First-principles data

DFT-PBE predicts that a (11-20) slab of hexagonal TaMoN2 (P63/mmc, hexagonal) (d_slab = 5.8 Å) has a surface energy of 2.40 J/m2.
DFT-r2SCAN predicts that the (0001) surface of C40 CrSi2 (P6222) (4.2 Å film) (remark: doubtful) has a surface energy of 2.06 J/m2.
DFT (LDA) gives a (1 1 0) slab of tetragonal TiRu2Cu (P4/mmm, tetragonal) (d_slab = 6.5 Å) (remark: doubtful: it includes the strain energy of another functional's geometry) a surface energy of 2.47 J/m2.
SevenNet-0 (machine-learned potential) gives a (0001) slab of hexagonal TaSi2 (d_slab = 11.0 Å) a surface energy of 1.57 J/m2.
BLYP predicts that the (100) surface of AlPb (C2/m) (21.1 Å film) (remark: doubtful: it includes the strain energy of another functional's geometry) has a surface energy of 0.07 J/m2.
DFT-PBEsol gives the (010) surface of In4GaP4As (Cm) (6.2 Å film) a surface energy of 0.72 J/m2.
revPBE predicts that a (1 0 0) slab of orthorhombic HfTiN (Cmmm, orthorhombic) (d_slab = 10.4 Å) (remark: doubtful: it includes the strain energy of another functional's geometry) has a surface energy of 2.10 J/m2.
PET-OMat-S (machine-learned potential) predicts that a (11-20) slab of rhombohedral In5NP2As2 (R3m, rhombohedral) (d_slab = 8.3 Å) has a surface energy of 0.38 J/m2.
PET-OMAD-S (machine-learned potential) predicts that a (11-20) slab of trigonal GaAl2Sb3 (P3m1, trigonal) (d_slab = 8.8 Å) has a surface energy of 0.57 J/m2.
DFT-PBEsol predicts that the (001) surface of HfO2 (Pbca) (5.0 Å film) has a surface energy of 1.69 J/m2.
DFT-PBE gives a (10-10) slab of anti-NiAs-type NbN (d_slab = 10.3 Å) a surface energy of 2.23 J/m2.
DFT-r2SCAN gives a (0 1 0) slab of orthorhombic WSiGe (Pmmn, orthorhombic) (d_slab = 16.1 Å) (remark: doubtful: it includes the strain energy of another functional's geometry) a surface energy of 2.09 J/m2.